Computed values

bare (0001) surface of β-Si3N4, band of the antisymmetric Si-N stretch of N bonded to three Si (mixed with the skeletal bend at Si bonded to three C and N; the higher in wavenumber of 2 such; one mode per cell) at the reacting site after the step SiMe3(NMe2) → SiMe3* + NMe2*, in-plane cell area of 1.5 nm²
functional: r²SCAN+rVV10
remark: not checked against measurements; the product may have lower forms
IR intensity per cell with the field normal to the surface: 14 km/mol

Ge dangling bond back-bonded to three Ge atoms near the HfO2/Ge(001) interface, 0.7 Å into the Ge from interface 2, the lower (001) face of Ge against HfO2, total charge 0, reaction: Ge• + HF → Ge-F + H
functional: LC-ωPBE
remark: one path at one site in one model; the released atom ends up bonded, not free; an end point may not be fully relaxed; not checked against measurements
forward energy barrier: 0.19 eV

OsAl (space group Pm-3m), Ag migration by the vacancy mechanism, on Os's site, paired with a vacancy of Os
functional: RPBE on r²SCAN geometries
remark: the same calculation in r2SCAN missed its lab check; an upper bound
E_a for diffusion at constant c_v: 2.63 eV

uncovered TiN(100), band of the symmetric C-H stretch of CH3 bonded to Si (3 modes per cell) at the reacting site after the step SiMe3Cl → SiMe3* + Cl*, in-plane cell area of 1.2 nm²
functional: DFT-PBEsol
remark: such values missed their lab check in r2SCAN+rVV10; the product may have lower forms
ω_harm (intensity-weighted mean): 2888 cm⁻¹

elementary step SiH3N(CH3)2* → SiH2N(CH3)2* + H* on CoSi(100) (Co/Si termination) precovered with 1.9 cyclopentadienyl (Cp) per nm², in-plane cell area 1.56 nm²
functional: harmonic transition-state theory on optB88-vdW//rev-vdW-DF2
remark: the same calculation in rev-vdW-DF2 missed its lab check on clean surfaces' barriers; it may split as it lands; may be too fast, as any rise to the separated fragments isn't counted
base-10 logarithm of the forward reaction rate constant in s⁻¹ at 200 °C: 12.9
base-10 logarithm of the forward reaction rate constant in s⁻¹ at 300 °C: 12.9
base-10 logarithm of the forward reaction rate constant in s⁻¹ at 400 °C: 13.0

Si2H6(a) → SiH3SiH2(a) + H(a) on the Ru(0001) surface with a preadsorbed chlorine density of 5.9 atoms/nm², in-plane cell area 1.02 nm²
functional: optB88-vdW//rev-vdW-DF2
remark: the same calculation in rev-vdW-DF2 missed its lab check on clean surfaces' barriers; an adsorbate has partly split; it may split as it lands
E_a from the adsorbed reactant: 0.04 eV

Al4Sb3As (space group P-43m), interstitial Mn, an ordered alloy, in the growth that favours it most, with chemical potentials relative to the elements of -0.45 eV for Mn
functional: r²SCAN+rVV10 with HSE06 band edges
remark: a lower state may be missing; the defect may not keep this charge in a larger cell; an unsure finite-size correction; not checked against measurements
E_f(q = +3, E_F = E_VBM): 1.13 eV

clean, distorted cubic TaN(100) surface, surface Ta atom (bonded to 5 N, and to Cl of the adsorbate; 0.7 Å below the adsorbate-free surface's top heavy atom; one of 2 alike) beside intact adsorbed WCl5, 0.65 nm⁻² coverage
functional: r²SCAN ΔSCF on r²SCAN+rVV10 geometries
remark: its lab check passed, but had no case like this; the thin slab distorts; the surface is metastable, as it has a lower form; the slab is probably too thin, so it may be 0.4 eV off; its calibration, in a metal, may not carry over
BE(Ta 4f7/2) relative to the Fermi edge with single-line experimental calibration: 24.04 eV

CH2NH(a) → CHNH(a) + H(a) on the Al-terminated (10-11) face of Ni2Al3
functional: harmonic transition-state theory on RPBE//rev-vdW-DF2
base-10 logarithm of the forward reaction rate constant in s⁻¹ at 200 °C: 6.3
base-10 logarithm of the forward reaction rate constant in s⁻¹ at 300 °C: 7.6
base-10 logarithm of the forward reaction rate constant in s⁻¹ at 400 °C: 8.4
lg(k_rev/s⁻¹) at 300 °C, site-normalised, unit coverages: 7.3
log10 of the reaction probability per incident gas molecule at 300 °C: 0.0

interfacial Ge in the Cu(111)/SiO2(0001) coincidence interface (crystalline SiO2, α-quartz structure, O-terminated), Γ = 1/0.66 atoms/nm², 4:1 interface supercell, twisted by 0°, SiO2 lattice strained 2.8% and 2.8%
functional: DFT-r2SCAN
remark: not checked against measurements; an idealized interface, with no sites tried inside the SiO2; the conductor would break within itself first; the bare oxygen-rich face may have a lower form
free-surface segregation energy of a solute from a substitutional site in bulk Cu to the Cu fracture surface (negative if bound): -0.99 eV

CoCp2 adsorbed on GaN(0001), with OH on three in four of the top Ga atoms and H2O on the rest, coverage 0.95 per nm², intact
functional: r²SCAN+rVV10
remark: the gap nearly closes, so it's sensitive to the cell and method; the slab has an unscreened polarization field; the surface is metastable, as it has a lower form
smallest interatomic distance between non-bonded adsorbate H and surface O atoms: 2.44 Å
largest-magnitude change in Co-C bond length on adsorption (signed): -0.034 Å
largest change in C–C bond distance upon adsorption: -0.012 Å

reaction Al(C2H5)2(Cp)* → Al(C2H5)(Cp)* + C2H5* on Al/Cu-terminated θ-CuAl2(101)
functional: RPBE//rev-vdW-DF2
E_a from the adsorbed reactant: 0.51 eV
apparent activation energy relative to the gas-phase reactant: 0.57 eV

monoclinic Ga2O3, Va_Ga-F_O, Ga site: 4-fold O coordination, mean distance 1.84 Å, O site: 3-fold Ga coordination, mean distance 1.91 Å, net moment 2 μB (q = 0) and 1 μB (q = -1)
functional: DD-r²SCAN
remark: such values missed their lab check
full width at half maximum of the emission band at 0 K for electron capture at charge 0: 0.70 eV

InGaZnO4 (R3m) with [F_O] = 4.9×10²⁰ cm⁻³ (1% of all O sites), Ga/Zn layer-ordered crystal, charge-neutral dopants repeated periodically, Ga_1Zn_3-coordinated site of symmetry 3m, cell at the pristine-host r2SCAN lattice, spin-orbit omitted
functional: TASK on r²SCAN geometries
remark: not checked against measurements; another form is close in energy, and other methods may prefer it
Fermi level relative to the conduction band minimum in the rigid-band model of the undoped host with the same number of electrons: 0.714 eV
N(E_F) of the undoped host with rigid bands filled to the same electron concentration: 1.2e+21 per eV per cm³

Pca2₁ HfO2 with 6.25% Lu on cation sites, compensated by vacancies on 1.56% of O sites, (111) layer strained biaxially by -2%, random alloy modelled by a single Hf30Lu2O63 SQS, no domain walls, long axis as 1 and polarization direction as 3, fluorite taken as the nonpolar reference
functional: DFT-r2SCAN
remark: not checked against measurements
piezoelectric constant e33: -1.35 C m⁻²
piezoelectric constant e31: -1.08 C m⁻²
piezoelectric constant e32: -1.36 C m⁻²
piezoelectric constant e15: -0.12 C m⁻²
piezoelectric constant e24: 0.68 C m⁻²

hydroxylated α-Al2O3(0001) termination with 15.3 μ-OH/nm², C atom (bonded to 2 H, O and C; one of 5 alike) of intact adsorbed Nb(OEt)5, 0.73 nm⁻² coverage
functional: r²SCAN ΔSCF on r²SCAN+rVV10 geometries
remark: not checked against measurements
core-level C 1s binding-energy shift (relative to C bonded to 2 H, O and C in gaseous Nb(OEt)5): -0.84 eV
initial-state part of the C 1s shift (relative to C bonded to 2 H, O and C in gaseous Nb(OEt)5): -0.10 eV
final-state (screening) part of the C 1s shift (relative to C bonded to 2 H, O and C in gaseous Nb(OEt)5): -0.74 eV

GaN(0001)–Al2SiO5 interface structure, N atom (bonded to 4 Ga at 1.90 to 2.00 Å; 2.3 Å from the defect's centre; 6.2 Å into the GaN from the interface at the N face (000-1) of GaN) at interstitial H (charge -1; 4.9 Å into the GaN from the interface at the N face (000-1) of GaN) in a stack
functional: r²SCAN ΔSCF on HSE06 geometries
remark: atoms' shifts narrowly missed their lab check; one small model of the interface
N 1s core-level shift relative to the mean binding energy inside defect-free GaN: -0.56 eV

La-doped monoclinic HfO2 (P21/c) with La on 6.25% of cation sites and charge-compensating vacancies on 1.56% of O sites, +1% biaxial strain relative to the polar phase's (001) plane, lowest-energy orientation for this phase, one Hf30La2O63 SQS cell
functional: DFT-r2SCAN
remark: not checked against measurements
ΔE relative to the polar Pca2_1 film: -27.7 meV per formula unit

Si-C bond rupture in the Si(OH)3-C6H5 model cluster by HF2⁻(aq), representing a pristine or plasma-processed low-k film, microsolvated by 3 extra waters, 1 mol/L etchant, associative route
functional: r²SCAN-D4/SMD//B3LYP-D4
remark: this method missed its lab check
ΔG of the reactant complex vs. separated reactants (25 °C): -1.8 kJ mol⁻¹
ΔG‡(TS1) vs. separated reactants (Si–F formation, 25 °C): 53.5 kJ mol⁻¹
Gibbs free energy of the intermediate (adduct) relative to the separated reactants at 25 °C: 28.4 kJ mol⁻¹
Gibbs free energy of TS2 (Si–C bond cleavage with H transfer) relative to the separated reactants at 25 °C: 101.1 kJ mol⁻¹
ΔG_PC relative to isolated reactants (T = 25 °C): -105.5 kJ mol⁻¹

gaseous RuCpH(CO), name: carbonyl(cyclopentadienyl)hydridoruthenium
functional: CCSD(T)//ωB97X-D3(BJ)
remark: not checked against measurements
ionisation energy (vertical): 7.72 eV
adiabatic ionisation potential (AIP): 7.33 eV
EA_v: 1.16 eV
vertical detachment energy of the anion: 1.82 eV

amorphous In-Ga-O with In:Ga = 3:1, O atom (bonded to 1 In and 2 Ga; 2.67 Å from the defect) at an O vacancy holding one H (charge +1; as H on metal; the missing O was bonded to 3 In and 1 Ga; nearest metals In at 2.0 Å, In at 2.1 Å, Ga at 2.1 Å, In at 2.7 Å and Ga at 3.7 Å)
functional: HSE06 on r²SCAN geometries
remark: such values missed their lab check; a learned potential made the glass
¹⁷O QCC (C_Q): 5.40 MHz

F on N's site near the interface of Si3N4 on the polar faces of GaN, 6.1 Å into the GaN from interface 1, the Ga face, (0001), of GaN against Si3N4
functional: DFT-r2SCAN
remark: one site in one model; shallow levels aren't counted
stable charge state q at E_F = E_V (GaN): 2 e
equilibrium charge state with E_F at the conduction band edge of GaN: 0.00 e

ZrN (space group No. 225), S_i center, S_N plus the kicked-out N atom, p_S2 = 1 bar, competing compounds not considered
functional: RPBE on rescaled r²SCAN geometries
remark: not checked against measurements; the lowest interstitial has a host atom off its site, which may take a high barrier to reach; in the undisturbed crystal it would dissolve less, bind to vacancies much more strongly and perhaps move faster; the small cell strains the interstitial, raising its energy
log₁₀ solubility of S (S/host atomic ratio) at 100 °C: -67.2
log₁₀ solubility of S (S/host atomic ratio) at 400 °C: -39.1
log₁₀ solubility of S (S/host atomic ratio) at 800 °C: -26.1

3C-SiC (space group No. 216), Ag_Si center, 3C polytype, charge 0, spin 3/2, about Td symmetry, nucleus: Si with 4 C at 1.85 to 1.89 Å, 3.12 Å from the atom with the most spin, mean of 12 alike
functional: PBEsol on HSE06 geometries
remark: the isotropic part lacks core polarization
isotropic ²⁹Si hyperfine parameter A_iso: 3.48 MHz
axial component b of the ²⁹Si hyperfine tensor (A∥ = a + 2b): -0.26 MHz

In-Ga-Zn oxide (amorphous, 10:1:1 metal atomic ratio), O atom (bonded to 4 In at 2.14 to 2.26 Å), quenched structure 7, no defects
functional: LAK on r²SCAN geometries
remark: such values missed their lab check; a learned potential made the glass
¹⁷O QCC (C_Q): 2.63 MHz

bare MgO(100), ligand transfer O* + GeF4 → O-GeF3* + F*, which hands F to a top Mg atom (originally bonded to 5 O), 1.41 nm² cell
functional: RPBE//r²SCAN+rVV10
remark: not checked against measurements
adsorption energy before reaction (negative if bound): -1.13 eV
reaction energy relative to the separated reactants: 0.49 eV

wurtzite Al0.67Sc0.33N with Mg on 4.17% of the cation sites and Si on 4.17% of the cation sites, stress-free, one quasi-random Al28Sc16Si2Mg2N48 cell, lowest unconstrained path found for polarization reversal in 48 formula units
functional: DFT-PBEsol
remark: not checked against measurements
ferroelectric switching energy barrier: 60.4 meV per formula unit

hydroxylated monoclinic HfO2(-111), with 2.3 terminal OH and 2.3 bridging OH per nm², surface O atom (bonded to H and Hf, and to B of the adsorbate; 0.1 Å above the adsorbate-free surface's top heavy atom) beside intact adsorbed BMe3, coverage 0.76 per nm²
functional: PBEsol ΔSCF on r²SCAN+rVV10 geometries
remark: its lab check passed, but had no case like this
E_B(O 1s) (adsorbate-free surface E_vac = 0, calibrated to one experimental line): 536.86 eV
O 1s core-level shift with respect to the substrate line: 1.51 eV

ceria (cerium dioxide) (space group Fm-3m), Ce-site Au
functional: DD-RSH-CAM
maximum stable charge state, q_max: 1 e

amorphous In-Zn-O with In:Zn = 1:5, Zn atom (bonded to 3 O and 1 H; to 4 O without the defect; 1.79 Å from the defect) at an O vacancy holding one H (charge +1; as H on metal; the missing O was bonded to 4 Zn; nearest metals Zn at 1.9 Å, Zn at 1.9 Å, Zn at 2.1 Å, Zn at 2.6 Å and Zn at 3.2 Å)
functional: DFT-r2SCAN
remark: such values missed their lab check; a learned potential made the glass
C_Q(⁶⁷Zn): -22.9 MHz
η (EFG): 0.37

overall reaction WCl6(g) + 3 CH3CH(CH3)OH(g) → W(s) + 3 CH3C(CH3)O(g) + 6 HCl(g)
functional: ωB97M-V with measured sublimation enthalpies
remark: this method missed its lab check
Δ_rH(298 K): 1.32 eV

2H-MoSe2 (P63/mmc) with Te on 1% of the Se sites (3.2×10²⁰ cm⁻³), bulk layered crystal, periodic array of neutral dopants, at the undoped r2SCAN+rVV10 lattice, no spin-orbit coupling
functional: TASK on r²SCAN+rVV10 geometries
remark: not checked against measurements
energy of the conduction valley at 0.25 of the way from K to H relative to the band edge in the undoped host: 0.032 eV
variation with doping of E_c − E_CBM for the valley at 0.25 of the way from K to H: 0.013 eV
E_VBM − E_v(K) in the undoped host: 0.330 eV
doping-induced change in the depth of the K valence valley below the VBM: -0.005 eV